Calculated properties

Sn3SiGe4 [Amm2], neutral Ge-on-Si antisite, 32-atom cell | r2SCAN | mean outward NN displacement Δr around the defect: 0.039 Å | maximum host-atom displacement: 0.042 Å
tetragonal Ca-Pd-Ag compound Ca$_3$PdAg$_2$ [P4/mmm], V$_\text{Ca}$ (q = 0) center (14-fold site), 24-site supercell | r2SCAN | mean outward NN displacement Δr around the defect: -0.153 Å | maximum host-atom displacement: 1.605 Å
orthorhombic silver manganese titanium sulfide AgMnTiS$_4$ [Imma], Ti$_\text{Mn}$ (q = 0) center, 28-site supercell | PBEsol | mean outward NN displacement Δr around the defect: 0.063 Å | maximum host-atom displacement: 0.093 Å
CaMg8Rh4 [C2/m], neutral Mg-on-Rh antisite, 26-atom cell | r2SCAN | mean outward NN displacement Δr around the defect: 0.097 Å | maximum host-atom displacement: 0.186 Å
triclinic Mg$_2$SiGeO$_6$ [P1], V$_\text{Mg}$ (q = 0) center (6-fold site), 30-site supercell | r2SCAN | mean outward NN displacement Δr around the defect: 0.185 Å | maximum host-atom displacement: 1.450 Å
triclinic Sn$_7$Ge$_3$Si$_4$ [P1], V$_\text{Ge}$ (q = 0) center (site 1 of 3), 42-site supercell | PBEsol (remark: doubtful: a label or description may not fit the structure that was computed) | mean outward NN displacement Δr around the defect: -0.585 Å
cubic Fe-Ga-Al compound Fe$_2$GaAl [Fm$\bar{3}$m], Fe$_\text{Al}$ (q = 0) center, 32-site supercell | PBEsol | mean outward NN displacement Δr around the defect: -0.049 Å | maximum host-atom displacement: 0.049 Å
cubic potassium tantalum tin oxide K$_2$TaSnO$_6$ [Fm$\bar{3}$m], Sn$_\text{K}$ (q = 0) center, 30-site supercell | r2SCAN | mean outward NN displacement Δr around the defect: -0.102 Å | maximum host-atom displacement: 0.704 Å
hexagonal nickel germanide Ni$_2$Ge [P$\bar{6}$2m], V$_\text{Ni}$ (q = 0) center (12-fold site), 27-site supercell | r2SCAN | mean outward NN displacement Δr around the defect: -0.042 Å | maximum host-atom displacement: 0.117 Å
tetragonal Mo-Rh-Pt compound Mo$_2$RhPt [P4/mmm], Rh$_\text{Mo}$ (q = 0) center, 32-site supercell | r2SCAN | mean outward NN displacement Δr around the defect: 0.006 Å | maximum host-atom displacement: 0.029 Å
monoclinic CsAsH [C2/m], V$_\text{H}$ (q = 0) center, 54-site supercell | r2SCAN | mean outward NN displacement Δr around the defect: -0.161 Å | maximum host-atom displacement: 0.176 Å
orthorhombic In$_6$NP$_5$ [Pmm2], V$_\text{P}$ (q = 0) center (site 3 of 3), 24-site supercell | r2SCAN | mean outward NN displacement Δr around the defect: -0.246 Å | maximum host-atom displacement: 0.308 Å
trigonal AlGa$_7$Se$_7$S [P3m1], Al$_\text{Ga}$ (q = 0) center (site 4 of 7), 48-site supercell | r2SCAN+D3(BJ) | mean outward NN displacement Δr around the defect: -0.001 Å | maximum host-atom displacement: 0.061 Å
tetragonal Ir-Al compound IrAl$_5$ [I4/mcm], V$_\text{Ir}$ (q = 0) center, 48-site supercell | r2SCAN | mean outward NN displacement Δr around the defect: -0.024 Å | maximum host-atom displacement: 0.190 Å
Ca4LaSe5 [I4/mmm], neutral Se vacancy (next to 6 Ca), 30-atom cell | r2SCAN | mean outward NN displacement Δr around the defect: -0.013 Å | maximum host-atom displacement: 0.034 Å
trigonal Pt$_2$ZrS$_2$Te$_4$ [P3m1], Zr$_\text{Pt}$ (q = 0) center (next to 6 Te), 36-site supercell | r2SCAN+rVV10 | mean outward NN displacement Δr around the defect: 0.166 Å | maximum host-atom displacement: 0.452 Å
tetragonal Sc-Hf-Ir compound ScHf$_2$Ir$_9$ [P4/mmm], V$_\text{Ir}$ (q = 0) center (site 1 of 4), 24-site supercell | r2SCAN | mean outward NN displacement Δr around the defect: -0.008 Å | maximum host-atom displacement: 0.026 Å
TiMo2Se6 [P3m1], neutral Mo vacancy (site 1 of 2), 36-atom cell | r2SCAN+rVV10 | mean outward NN displacement Δr around the defect: 0.004 Å | maximum host-atom displacement: 0.061 Å
trigonal hafnium zirconium tantalum nitride HfZr$_2$TaN$_4$ [P3m1], V$_\text{Hf}$ (q = 0) center, 32-site supercell | r2SCAN | mean outward NN displacement Δr around the defect: 0.087 Å | maximum host-atom displacement: 0.097 Å
monoclinic Sb$_3$O$_4$Cl [P2/c], V$_\text{Sb}$ (q = 0) center (3-fold site), 32-site supercell | r2SCAN | mean outward NN displacement Δr around the defect: 0.309 Å | maximum host-atom displacement: 1.319 Å
rhombohedral magnesium tin indium sulfide MgSnIn$_4$S$_8$ [R3m], V$_\text{S}$ (q = 0) center (next to 4 In), 28-site supercell | r2SCAN | mean outward NN displacement Δr around the defect: -0.231 Å | maximum host-atom displacement: 0.978 Å
tetragonal Al$_2$InAs$_2$Sb [I$\bar{4}$m2], Sb$_\text{In}$ (q = 0) center, 54-site supercell | r2SCAN | mean outward NN displacement Δr around the defect: 0.138 Å | maximum host-atom displacement: 0.139 Å
Sc4SiSe3 [I4/mmm], neutral Se vacancy (site 2 of 2), 32-atom cell | r2SCAN | mean outward NN displacement Δr around the defect: 0.004 Å | maximum host-atom displacement: 0.056 Å
rhombohedral vanadium gallium carbide V$_5$Ga$_2$C$_3$ [R$\bar{3}$m], Va$_\text{V}$ (q = 0) center (site 3 of 3), 40-site supercell | r2SCAN | mean outward NN displacement Δr around the defect: -0.008 Å | maximum host-atom displacement: 0.069 Å
Cd2Hg4Se3Te3 [Cm], neutral Se-on-Te antisite (next to 1 Cd and 3 Hg), 36-atom cell | r2SCAN | mean outward NN displacement Δr around the defect: -0.126 Å | maximum host-atom displacement: 0.172 Å
triclinic SiGe [P$\bar{1}$], V$_\text{Ge}$ (q = 0) center (next to 2 Ge and 2 Si), 32-site supercell | PBEsol | mean outward NN displacement Δr around the defect: -0.357 Å | maximum host-atom displacement: 0.420 Å
trigonal Mn$_3$Se$_4$Te$_2$ [P3m1], Te$_\text{Se}$ (q = 0) center (site 1 of 4), 36-site supercell | rVV10 | mean outward NN displacement Δr around the defect: 0.093 Å | maximum host-atom displacement: 0.137 Å
In2Al5P4Sb3 [Cm], neutral P vacancy (site 2 of 4), 70-atom cell | r2SCAN | mean outward NN displacement Δr around the defect: -0.309 Å | maximum host-atom displacement: 0.667 Å
monoclinic Ga$_3$PAs$_2$ [Pm], V$_\text{As}$ (q = 0) center (site 4 of 4), 24-site supercell | r2SCAN | mean outward NN displacement Δr around the defect: -0.109 Å | maximum host-atom displacement: 0.453 Å
monoclinic BaGeAs$_2$O$_8$ [C2/m], V$_\text{As}$ (q = 0) center, 36-site supercell | HSE06 | mean outward NN displacement Δr around the defect: -0.387 Å | maximum host-atom displacement: 1.777 Å
monoclinic Ga$_7$InPSb$_7$ [Cm], V$_\text{Sb}$ (q = 0) center (site 1 of 7), 32-site supercell | r2SCAN | mean outward NN displacement Δr around the defect: -0.288 Å | maximum host-atom displacement: 0.875 Å
cubic Rh-Zn compound RhZn$_7$ [Fm$\bar{3}$m], V$_\text{Zn}$ (q = 0) center (next to 12 Zn), 32-site supercell | r2SCAN | mean outward NN displacement Δr around the defect: -0.039 Å | maximum host-atom displacement: 0.039 Å